Computed values

| formula | symmetry | theory | result |
|---|---|---|---|
| YBi2NiO6 | No. 146 | r²SCAN+U and HSE06 | elastic constant (C15) 0.6 GPa |
| InSb2S4F | C2/m | r²SCAN + SOC | undoped conductivity over relaxation time (best conducting, 900 K) 0.0014 ×10¹⁸ per Ω m s; undoped conductivity over relaxation time (second, 900 K) 0.0013 ×10¹⁸ per Ω m s; undoped conductivity over relaxation time (third, 900 K) 0.00065 ×10¹⁸ per Ω m s |